{"formula": "FeCo2Ga", "sg": "Fm-3m", "case": "Si substituting for Ga, 1 in 8", "xc": "r²SCAN", "density of states within about 0.4 eV of the Fermi level [states/eV per atom]": 0.379, "spin polarisation near the Fermi level [%]": -3.82, "net spin moment of the cell [μB]": 41.48, "largest spin moment on one atom [μB]": 2.986}
{"formula": "CaMg4Sn3", "sg": "P4/mmm, tetragonal", "xc": "r²SCAN", "energy of formation [eV/atom]": -0.3}
{"formula": "(100) Sc4GeO8 surface", "sg": "C2/m, monoclinic", "case": "10.1 Å film", "xc": "vdW-DF3-opt2", "electron affinity [eV]": 4.4}
{"formula": "HfSTe", "sg": "P-3m1, trigonal", "xc": "r²SCAN+D3(BJ)", "remark": "doubtful", "density of states within about 0.4 eV of the Fermi level [states/eV per atom]": 0.234}
{"formula": "(010) IrCuB surface", "sg": "Fdd2, orthorhombic", "case": "9.9 Å film", "xc": "LDA", "density of states within about 0.2 eV of the Fermi level [states/eV per atom]": 0.292}
{"formula": "CoAl3", "sg": "P42/mnm", "case": "(100) surface, 15.5 Å film", "xc": "r²SCAN", "work function [eV]": 4.3}
{"formula": "Hf2V2S4TeSe3", "case": "two-dimensional crystal", "xc": "PBEsol", "remark": "doubtful", "work function [eV]": 5.3}
{"formula": "Mg4STe3", "sg": "Pmn21, orthorhombic", "case": "O incorporated on the S sublattice, 1 in 4", "xc": "r²SCAN+D4", "calculated widest gap near the Fermi level [eV]": 2.465, "calculated gap between filled and empty levels [eV]": 2.465}